| Crystal | Space group | Method | Computed E_gap with SO coupling [eV] |
|---|---|---|---|
| Ca₁₁Sb₁₀ | I4/mmm | r2SCAN+rVV10 | 0.00 |